First-principles data

formula & system & method & remark & initial-state chemical shift of the In 1s binding energy from its mean in the defect-free film [eV] & ΔE_B(In 1s, initial state) with respect to the same site in the defect-free cell [eV] \\
\hline
melt-quenched amorphous InGaZnO₄ (quench rate 270 K/ps) & In atom (bonded to 6 O; 2.92 Å from the defect) at an O vacancy holding two H (charge 0; as two H on metals; the missing O was bonded to 2 In and 1 Ga; nearest metals Ga at 1.8 Å, In at 2.3 Å, Zn at 2.8 Å, In at 2.9 Å and Zn at 3.5 Å) & r2SCAN & not checked against measurements; a learned potential made the glass; includes a lasting rearrangement of the glass; with the core hole its sign may differ & 0.01 & -0.06 \\